Computed values

r2SCAN+rVV10 gives a gain peak (mostly the O-H stretch of weakly hydrogen-bonded OH bonded to two Al; the lower in wavenumber of 2 such) in the infrared difference spectrum (after less before, reacting groups only, field normal to the surface, 20 cm-1 line width) of the step O-H* + SiMe2(NMe2)2 → O-SiMe2(NMe2)* + HNMe2 on hydroxylated α-Al2O3(0001) (15.3 bridging OH/nm²) (1.4 nm² cell) (remark: not checked against measurements; the product may have lower forms) an infrared intensity gained (per cell, as that of one line of the same height) of 12 km/mol.
r2SCAN+rVV10 gives a gain peak (mostly the Si-H stretch of SiH3 bonded to O; the highest in wavenumber of 3 such) in the infrared difference spectrum (after less before, reacting groups only, field normal to the surface, 20 cm-1 line width) of the step O-H* + SiH3(NiPr2) → O-SiH3* + HNiPr2 on OH-terminated amorphous SiO2 (4.1 OH nm⁻²) (1.5 nm² cell) (remark: not checked against measurements; one small patch, and a learned potential made the glass; the product may have lower forms) an infrared intensity gained (per cell, as that of one line of the same height) of 59 km/mol.
r2SCAN+rVV10 predicts that a gain peak (mostly the C-H stretch of CH3 bonded to N) in the infrared difference spectrum (after less before, reacting groups only, field normal to the surface, 20 cm-1 line width) of the step Si-H* + Hf(NEtMe)4 → Si-NEtMe* + HfH(NEtMe)3 on (2×1)-reconstructed Si(100) surface with each dimer atom capped by a single H (1.2 nm² cell) (remark: not checked against measurements; this method's intensities are noisy on Si and Ge, and weak ones by twofold or more; the product may have lower forms) has an infrared intensity gained (per cell, as that of one line of the same height) of 18 km/mol.
r2SCAN+rVV10 gives a gain peak (mostly the antisymmetric deformation of CH3 bonded to Si) in the infrared difference spectrum (after less before, reacting groups only, field normal to the surface, 20 cm-1 line width) of the step O-H* + SiMe3(NMe2) → O-SiMe3* + HNMe2 on hydroxylated monoclinic HfO2(-111), with 2.3 terminal OH and 2.3 bridging OH per nm² (1.3 nm² cell) (remark: not checked against measurements; the product may have lower forms) an infrared intensity gained (per cell, as that of one line of the same height) of 8.4 km/mol.
r2SCAN+rVV10 predicts that a gain peak (mostly the Ge-H stretch of GeH bonded to three Ge) in the infrared difference spectrum (after less before, reacting groups only, field normal to the surface, 20 cm-1 line width) of the step O-H* + Hf(NMe2)4 → O-Hf(NMe2)3* + HNMe2 on (OH + H)/Ge(100)-(2×1) with one pair on every dimer and all pairs oriented alike along the row (1.3 nm² cell) (remark: not checked against measurements; this method's intensities are noisy on Si and Ge, and weak ones by twofold or more; the product may have lower forms) has an infrared intensity gained (per cell, as that of one line of the same height) of 16 km/mol.
r2SCAN+rVV10 gives a gain peak (mostly the rock of CH3 bonded to O) in the infrared difference spectrum (after less before, reacting groups only, field normal to the surface, 20 cm-1 line width) of the step N-H* + Hf(OMe)4 → N-Hf(OMe)3* + MeOH on (0001) face of beta-Si3N4 carrying 6.0 NH2 sites and 6.0 NH sites per nm² (1.5 nm² cell) (remark: not checked against measurements; the product may have lower forms) an infrared intensity gained (per cell, as that of one line of the same height) of 49 km/mol.
r2SCAN+rVV10 predicts that a gain peak (mostly the O-H stretch of weakly hydrogen-bonded OH bonded to Hf and three Mg) in the infrared difference spectrum (after less before, reacting groups only, field normal to the surface, 20 cm-1 line width) of the step O-H* + HfCl4 → O-HfCl3* + HCl on hydroxylated MgO(111), with 13.1 bridging OH per nm² (0.9 nm² cell) (remark: not checked against measurements; the product may have lower forms) has an infrared intensity gained (per cell, as that of one line of the same height) of 3.5 km/mol.
r2SCAN+rVV10 gives a gain peak (mostly the symmetric N-H stretch of weakly hydrogen-bonded NH2 bonded to Al; the higher in wavenumber of 2 such) in the infrared difference spectrum (after less before, reacting groups only, field normal to the surface, 20 cm-1 line width) of the step N-H* + MoO2Cl2 → N-MoO2Cl* + HCl on AlN(10-10) with 1 ML NH2 atop surface Al and 1 ML H atop surface N (one per site) (0.9 nm² cell) (remark: not checked against measurements; the product may have lower forms) an infrared intensity gained (per cell, as that of one line of the same height) of 7.2 km/mol.